First-principles data

Formula	Space group	System	Functional	Remark	Specific surface energy [J m-2]
V5MnRu4	P4/mmm	(110) surface, 8.3 Å film	HSE12s	doubtful: it includes the strain energy of another functional's geometry	2.79
cubic NiAuSb	#216	(110) face, 10.6 Å slab	MS-B86bl	doubtful: it includes the strain energy of another functional's geometry	0.92
tetragonal VTlCs2Se4	#121	(001) face, 11.5 Å slab	hybrid DFT (HSE06)	-	0.14
tetragonal Co5Mn	#123	(101) face, 4.7 Å slab	PBEsol+SOC	-	2.97
rhombohedral Bi2AsTe	#166	(10-10) face, 3.9 Å slab	DFT (PBEsol)	-	0.45
Th2N2Se	P-3m1	(11-20) surface, 4.0 Å film	MACE-MPA-0 (machine-learned potential)	-	1.04
tetragonal Pt2Co	#139	(100) face, 4.0 Å slab	HISS	doubtful: it includes the strain energy of another functional's geometry	2.00
tetragonal Cu2Ni5Ti	#139	(100) face, 9.0 Å slab	DFT (PBEsol)	-	2.46
trigonal IrBaSbO6	#149	(11-20) face, 8.0 Å slab	hybrid DFT (HSE06)	doubtful: the run may have ended in a false, metastable or unconverged electronic or spin state	0.94
monoclinic ordered Mg0.5Cd0.5S	#8	(010) face, 8.1 Å slab	hybrid DFT (HSE06)	-	0.50
Mg2CuAl	P4mm	(110) surface, 4.2 Å film	MACE-MPA-0 (machine-learned potential)	-	0.80
rhombohedral AlZr2C	#166	(11-20) face, 9.9 Å slab	HSEsol	doubtful: it includes the strain energy of another functional's geometry	2.46